We ran MACE-MPA-0 (machine-learned potential) on monoclinic Bi3GaS3Te2Se (space group No. 6) (remark: doubtful: it includes the strain energy of another functional's geometry) and found that its enthalpy of mixing ΔH_mix from the Pm end members Bi3GaS3Te3 and Bi3GaS3Se3 is -4.905 meV per atom.